Simulation summary

## ordered Nb0.5Ta0.5Al3 (Cmmm), cadmium dopant on an aluminum site (site 2 of 3), 1-in-24 replacement
PET-OMat-S (machine-learned potential) results
energy of substitution: 1.13 eV

## ordered In0.5Ga0.5Te (R-3m), lead dopant on an indium site, 1-in-7 replacement
DFT-r2SCAN results
remark: doubtful: it includes the strain energy of another functional's geometry
energy of substitution: 0.20 eV

## Al5As4GaSb2 (P1), silicon dopant on an aluminum site (site 3 of 5), 1-in-10 replacement
SevenNet-0 (machine-learned potential) results
energy of substitution: 1.12 eV

## LaCoCuSi2 (I-4m2), Zn substituting for Co, 1 in 5
PET-OMat-S (machine-learned potential) results
energy of substitution: -0.15 eV

## HfSSe (P3m1), tellurium dopant on a sulfur site (site 3 of 3), 1-in-12 replacement
PBE+D3(BJ) results
energy of substitution: 1.43 eV

## orthorhombic platinum silicide, arsenic dopant on a silicon site, 1-in-16 replacement
DFT-PBEsol results
energy of substitution: 1.30 eV

## BrCl5K6 (P2/m), strontium dopant on a potassium site (site 4 of 4), 1-in-12 replacement
PET-OMAD-S (machine-learned potential) results
energy of substitution: -0.64 eV

## SnTe4Zr (P-3m1), antimony dopant on a tin site, 1-in-4 replacement
PET-MAD-S 1.6 (machine-learned potential) results
remark: doubtful: it includes the strain energy of another functional's geometry
energy of substitution: 0.33 eV

## Co4Ti3Al (Im-3m), Ge substituting for Al, 1 in 4
DFT-PBEsol results
energy of substitution: 0.58 eV

## L12 AuCu3, cadmium dopant on a gold site, 1-in-8 replacement
DFT-PBE results
remark: doubtful
energy of substitution: 0.53 eV

## FeO3Ti (R3c), germanium dopant on an iron site, 1-in-8 replacement
DFT-PBE results
energy of substitution: 0.89 eV

## ordered Ge0.2Si0.8 (Cm), aluminum dopant on a silicon site (site 1 of 8), 1-in-24 replacement
DFT-PBE results
energy of substitution: 0.68 eV

## GaAlP2 (P-4m2), Si substituting for Ga, 1 in 8
DFT (LDA) results
remark: doubtful: it includes the strain energy of another functional's geometry
energy of substitution: 1.18 eV

## 9R lithium metal, yttrium on a lattice site (site 1 of 2), 1-in-48 replacement
DFT-PBE results
energy of substitution: 0.93 eV

## HfS3SeSn (P3m1), arsenic dopant on a selenium site, 1-in-4 replacement
DFT-PBE results
remark: doubtful: it includes the strain energy of another functional's geometry
energy of substitution: 2.21 eV

## chalcopyrite zinc silicon arsenide, bismuth dopant on a silicon site, 1-in-8 replacement
DFT-r2SCAN results
energy of substitution: 1.74 eV

## MoReS3Te (P3m1), selenium dopant on a tellurium site, 1-in-4 replacement
revTPSS results
remark: doubtful: it includes the strain energy of another functional's geometry
energy of substitution: -0.77 eV

## Ga4SSeTe2 (P3m1), germanium dopant on a gallium site (site 1 of 4), 1-in-16 replacement
DFT (LDA) results
remark: doubtful: it includes the strain energy of another functional's geometry
energy of substitution: 1.43 eV

## inverse spinel magnesium orthostannate (Imma), gallium dopant on a tin site, 1-in-4 replacement
r2SCAN+rVV10 results
remark: doubtful: it includes the strain energy of another functional's geometry
energy of substitution: 1.97 eV

## Ag2I3Tl (Cmcm), selenium dopant on an iodine site (2-fold site), 1-in-12 replacement
PW91 results
remark: doubtful: it includes the strain energy of another functional's geometry
energy of substitution: 1.63 eV

## carbon (C) (Ia-3), boron on a lattice site, 1-in-32 replacement
DFT (LDA) results
remark: doubtful: it includes the strain energy of another functional's geometry
energy of substitution: 1.45 eV

## scandium aluminate (ScAlO3) (R32), zinc dopant on an aluminum site, 1-in-8 replacement
DFT (LDA) results
remark: doubtful: it includes the strain energy of another functional's geometry
energy of substitution: 6.00 eV

## eta2-AlCu (C2/m), Si substituting for Al (next to 6 Al and 6 Cu), 1 in 15
MACE-MPA-0 (machine-learned potential) results
energy of substitution: 0.56 eV

## AuLaO2 (P63/mmc), Hg substituting for La, 1 in 8
RPBE results
remark: doubtful: it includes the strain energy of another functional's geometry
energy of substitution: 8.52 eV